Computed values

Crystal, Case, Theory, Remark, Result
amorphous In-Ga-O with In:Ga = 1:5, "O atom (bonded to 3 Ga; 3.52 Å from the defect) at an O vacancy (charge +2; the missing O was bonded to 2 Ga; nearest metals Ga at 2.7 Å, Ga at 2.7 Å, Ga at 2.9 Å, Ga at 2.9 Å and Ga at 3.4 Å)", HSE06 on r2SCAN geometries, such values missed their lab check; a learned potential made the glass; includes a lasting rearrangement of the glass, ¹⁷O quadrupole coupling constant (C_Q) 5.16 MHz
amorphous 1:1:2 indium-gallium-zinc oxide, "O atom (bonded to 2 Ga and 1 Zn; 3.07 Å from the defect) (the higher in coupling of 2 such) at an O vacancy holding one H (charge +1; as H on metal; the missing O was bonded to 2 Ga and 1 Zn; nearest metals Ga at 1.7 Å, Zn at 2.1 Å, Ga at 2.4 Å, Zn at 3.5 Å and Zn at 3.6 Å)", DFT-r2SCAN, such values missed their lab check; a learned potential made the glass, ¹⁷O quadrupole coupling constant (C_Q) 5.09 MHz; quadrupolar asymmetry parameter η_Q 0.62
amorphous form of In2O3, "O atom (bonded to 3 In; 3.59 Å from the defect) at interstitial H (charge -1; as H on metal; nearest metals In at 1.7 Å, In at 3.1 Å, In at 3.1 Å, In at 3.2 Å and In at 3.5 Å)", HSE06 on r2SCAN geometries, such values missed their lab check; a learned potential made the glass; usually not the lowest form at this charge; includes a lasting rearrangement of the glass, ¹⁷O quadrupole coupling constant (C_Q) 6.03 MHz
amorphous In-Ga-O with In:Ga = 3:1, "O atom (bonded to 3 Ga; 3.98 Å from the defect) at an O vacancy (charge 0; the missing O was bonded to 2 In and 1 Ga; nearest metals In at 1.9 Å, In at 2.1 Å, Ga at 2.1 Å, In at 3.4 Å and In at 3.5 Å)", LAK on r2SCAN geometries, such values missed their lab check; a learned potential made the glass; it may ionize in a larger cell, ¹⁷O quadrupole coupling constant (C_Q) 4.59 MHz